Simulation summary

When TaNbMo4 (space group P-3m1) is calculated with PBEsol, the formation enthalpy is -0.10 eV/atom.

We ran SCAN on TaRh2Al (space group Fm-3m) and found that its formation enthalpy is -0.82 eV/atom.

When lanthanum niobate (space group P2/c) is calculated with r²SCAN+D3(BJ) (remark: doubtful: it includes the strain energy of another functional's geometry), the formation enthalpy is -3.44 eV/atom.

We ran MACE-MPA-0+D3(BJ) (machine-learned potential) on AuCuRb₂O₄ (space group Amm2) and found that its formation enthalpy is -1.02 eV/atom.